Calculated properties

compound  space group  system  expt.  theory  remark  result
Au  Fm-3m  Ta on Au's site at the intrinsic stacking fault on (111)  -  r2SCAN  this method missed its lab check  Δγ per 1% of sites (dilute random solution estimate) 5.4 mJ/m²
Na-Al co-doped wurtzite ZnO with 4.17% Na and 4.17% Al on the cation sites  -  zero pressure, one Zn44Na2Al2O48 SQS  -  LDA  not checked against measurements  low-frequency dielectric constant for E ⊥ c, clamped cell 9.00; κ33 (static, fixed strain) 9.80
amorphous 2:1:2 indium-gallium-zinc oxide  -  In atom (bonded to 5 O at 2.09 to 2.31 Å), defect-free quenched configuration #4  -  HSE06 on r2SCAN geometries  such values missed their lab check, which had only other elements; a learned potential made the glass  ¹¹⁵In NMR quadrupolar coupling parameter C_Q 181 MHz
solid C8H20GeN2O2 (SMILES CN(C)CC[O][Ge][O]CCN(C)C)  -  molecular crystal, space group P212121, 8 formula units per primitive cell  -  rev-vdW-DF2  -  average Ge–O bond length 1.911 angstrom; nearest Ge–H distance between neighboring molecules 2.94 angstrom; shortest intermolecular hydrogen–hydrogen contact distance 2.16 angstrom; nearest O–H distance between neighboring molecules 2.49 angstrom
Ni3Sb  Pmmn  with b the longer of the a and b axes  -  TASK  not checked against measurements  G/A (ballistic) across (111) 0.901 ×10¹⁵ S/m²; average Sharvin conductance per unit area over all plane orientations 0.875 ×10¹⁵ S/m²
halite-type AlN with ytterbium replacing 16.7% of the host cations  -  zero pressure, one Al40Yb8N48 SQS  -  r2SCAN+rVV10  -  V/N_cation 18.52 Å³
dissociative attachment process e + BH2(OH) → H⁻ + BH(OH) in the gas phase  -  -  -  r2SCAN-D4//ωB97X-D3(BJ)  not checked against measurements  thermodynamic energy threshold E_thr at 0 K 3.53 eV
free-standing ML TiS3 with N incorporated on an interior S lattice site  -  -  -  dielectric-dependent range-separated hybrid r2SCAN  -  q at EF = E_VBM + Eg/2 0.00 e; most positive stable charge state 1 e; smallest stable q (signed) -1 e
V3B2  P4/mbm  -  formation enthalpy -303.76 kJ/mol (298 K)  optB88-vdW//rev-vdW-DF2  not checked against measurements  ΔHf -0.70 eV atom⁻¹
perovskite SrTiO3 with 1 In for Ti and 1 F for O in 8 formula units  -  lowest arrangement found, stress-free, space group P1, pseudocubic axes a ≤ b ≤ c, single domain at 0 K and fixed strain  -  r2SCAN+rVV10 with PBEsol's Born charges and ε∞  this method missed its lab check; the cell is polar, so this may be a frozen ferroelectric's response; omits the quantum motion that keeps real SrTiO3 non-polar  smallest principal value of the zero-frequency dielectric tensor 67.8; second-largest eigenvalue of the total (electronic + ionic) dielectric tensor 118; largest principal component of the total (electronic + ionic) static dielectric tensor 159
F at a subsurface interstitial site of Cu(111)  -  2.0 × 10¹⁴ F atoms/cm², most stable position down to a depth of 2.15 Å  -  rev-vdW-DF2  -  max. host atom displacement 1.09 angstrom; energy cost of distorting the host lattice 1.49 eV
monoclinic (P21/c) ZrO2 with Lu on 18.8% of the cation sites and compensating vacancies on 4.69% of the O sites  -  stress-free, one quasi-random Zr26Lu6O61 cell  -  r2SCAN+rVV10  the monoclinic phase is strongly distorted  mean Bader net atomic charge on lutetium 2.21 e; mean Bader net atomic charge on zirconium 2.67 e; mean Bader net atomic charge on oxygen -1.36 e
vacancy-compensated Ga-doped Pca2₁ Hf0.5Zr0.5O2, Ga on 6.25% of cation sites and vacancies on 1.56% of O sites  -  (111) film, equibiaxial strain 0%, one SQS realization, cell contents Hf15Zr15Ga2O63  -  r2SCAN+rVV10  -  average Z*_Born(Ga) 3.49 e; average Z*_Born(Hf) 5.21 e; average Z*_Born(Zr) 5.30 e; average Z*_Born(O) -2.61 e
layered hexagonal GaN doped with 25 cat% Lu, held flat  -  zero pressure, one Ga36Lu12N48 SQS  -  r2SCAN+rVV10  -  ECN(Ga) 3.7; average bond length of Ga 1.980 angstrom; ECN(Lu) 4.7; average bond length of Lu 2.202 angstrom; ECN(N) 3.8; average bond length of N 2.024 angstrom
clean Co(0001) surface  -  reaction MoCl5 → MoCl4* + Cl* at a full inhibitor layer of (dimethylamino)trimethylsilane (bound by SiMe3(NMe2) → SiC5H14N* + ½ H2; 2.0 per nm²), 1.47 nm² supercell  -  r2SCAN+rVV10  an unconfirmed saddle; the inhibitors move aside, over an unknown barrier  Bader atomic charge of the Mo atom taking part in the reaction, at the transition state 1.24 e; Bader atomic charge of the Cl atom taking part in the reaction, at the transition state -0.59 e
AlH(CH3)2F(ads) → AlH(CH3)F(ads) + CH3(ads) on γ-TiAl(110) with Al termination  -  -  -  r2SCAN+rVV10//rev-vdW-DF2  this method puts whole depositions too far uphill; the slab's lower magnetic state isn't used  reaction energy relative to isolated adsorbed species, without coadsorbate interactions -0.06 eV
α-quartz SiO2  P3221  Ga on Si's site next to P on Si's site, charge -1, spin 1/2, about C1 symmetry, nucleus: P with 4 O at 1.54 to 1.70 Å, part of the defect and with the most spin  -  DD-PBE0 on HSE06 geometries  this charge is never the stable one  spin-up minus spin-down electron count in the atom's Voronoi cell 0.536 electrons
substitutional Sb at the Ni site 0.7 Å below the Si-terminated NiSi2(111) surface  -  Sb moves off-site on relaxation  -  rev-vdW-DF2  this method missed its lab check on pure metals; reference state: metastable, as a structure with a displaced host atom lies lower  ΔE_seg (this site minus the equivalent site at 3.8 Å depth) -3.98 eV
clean C54 TiSi2(001) surface  -  In atom (bonded to 3 C, and to 2 Si of the surface) of intact adsorbed InMe3, adsorbed at a surface density of 0.64 × 10¹⁴ per cm²  -  PBEsol ΔSCF on r2SCAN+rVV10 geometries  not checked against measurements; the thin slab distorts; the surface is metastable, as it has a lower form; at best metastable, as a reacted form is lower  core-level In 3d5/2 binding-energy shift (relative to In bonded to 3 C in gaseous InMe3, after adding the adsorbate-free surface's work function) -2.84 eV
CNH* on Ru(0001)  -  -  -  optB88-vdW//rev-vdW-DF2  the same calculation in rev-vdW-DF2 missed its lab check  ΔEf (vs. CH4(g), NH3(g), H2(g)) 1.30 eV
gas-phase dissociative electron attachment e⁻ + SiMe3(CF3) → SiMe2(CF3)⁻ + CH3  -  -  -  PBE0-D3(BJ)//ωB97X-D3(BJ)  not checked against measurements  thermodynamic energy threshold E_thr at 0 K 2.30 eV
reaction Mo((CH3)3CN)(N(CH3)2)* → Mo((CH3)3CN)* + N(CH3)2* on Mo(321)  -  -  -  RPBE//rev-vdW-DF2  a ligand is bound by another atom than usual  ETS − EIS, with the adsorbed reactant as initial state 0.92 eV
a-Ga-Zn-O (cation ratio Ga:Zn = 5:1)  -  Ga atom (neighbours O at 1.81, 1.87, 1.91 and 1.94 Å; nearest metal Ga at 3.11 Å; 2.3 Å from the defect) at interstitial H (charge 0; as H on metal; nearest metals Ga at 2.0 Å, Ga at 2.1 Å, Ga at 2.3 Å, Ga at 2.5 Å and Ga at 3.0 Å)  -  HSE06 on r2SCAN geometries  a learned potential made the glass; this method's Ga and In couplings were 30 to 70% too small in two measured radicals; the isotropic part lacks core polarization; this form is never the stable one in HSE06  Fermi contact term of the ⁶⁹Ga nucleus -71.7 MHz; ⁶⁹Ga principal HFCC (smallest in magnitude) -69.2 MHz; intermediate-magnitude principal component of the gallium-69 hyperfine interaction -71.3 MHz; largest-magnitude ⁶⁹Ga A-tensor principal component -74.6 MHz
beta-Si3N4  -  O hopping between interstitial positions, path: the lowest for long-range travel along one line, charge -2  -  PBEsol  a rival form or path lies close; not checked against measurements  lowest principal value of the migration dipole tensor, P_saddle − ⟨P_ground⟩ with the ground state averaged over its orientations (positive when it dilates the lattice) -8.6 eV; second-largest eigenvalue of the migration dipole tensor P_sad − ⟨Pgs⟩, ground state averaged over its orientations, positive sign for dilation -2.1 eV; largest principal value of the saddle-point elastic dipole tensor relative to the orientationally averaged ground-state dipole tensor (positive for lattice expansion) 1.4 eV